Calculated properties

| crystal | space group | theory | ρλ product along the least favorable axis [×10⁻¹⁶ Ω m²] |
|---|---|---|---|
| Y2Pt5Zn5 | Pmmm | r2SCAN meta-GGA | 19.5 |
| Sc-Pd-Sn compound ScPd4Sn | C2/m, #12 | r2SCAN meta-GGA | 17.1 |
| ordered RhGe0.5Si0.5 | Pmn21, #31 | r2SCAN meta-GGA | 71.7 |
| Ba-Ag-Au-Ga compound Ba2Ag4AuGa3 | P-4m2, #115 | r2SCAN meta-GGA | 31.4 |
| gold zinc antimonide Au2ZnSb | C2/m, #12 | r2SCAN meta-GGA | 12.3 |
| Ti2NiPd6 | Fmmm | r2SCAN meta-GGA | 23.3 |
| MgInGa | P-62m | r2SCAN meta-GGA | 19.2 |
| calcium ruthenium silver nitride Ca2RuAgN | P4/mmm, #123 | r2SCAN meta-GGA | 38.5 |
| Au-Ga compound Au5Ga4 | I4/m, #87 | r2SCAN meta-GGA | 18.7 |
| Mg-Ru-Al compound MgRuAl11 | C2/m, #12 | r2SCAN meta-GGA | 16.5 |
| lanthanum rhodium antimonide LaRhSb | Pnma, #62 | r2SCAN meta-GGA | 27.8 |
| AlHf4C2O | P-6m2, #187 | r2SCAN meta-GGA | 47.2 |